Crystal & Symmetry & Case & Functional & Result \\
\hline
WC-type tantalum(IV) carbide & - & - & DFT-LDA & density of states within about 0.2 eV of the Fermi level 0.797 states/eV per atom; mean Fermi velocity 3.807 10⁵ m/s \\
trigonal InGa$_2$As$_3$(11-20) slab & No. 156 & 6.3 Å thick & MACE-MPA-0 (machine-learned potential) & surface energy 0.5 J/m2 \\
Mo6InAs & Pm-3 & neutral As-on-In antisite, 32-atom cell & r2SCAN meta-GGA & density of states within about 0.4 eV of the Fermi level 0.533 states/eV per atom \\
V5B2Si & Fmmm & Hf substituting for V (3-fold site), 1 in 20 & r2SCAN meta-GGA & density of states within about 0.4 eV of the Fermi level 0.441 states/eV per atom \\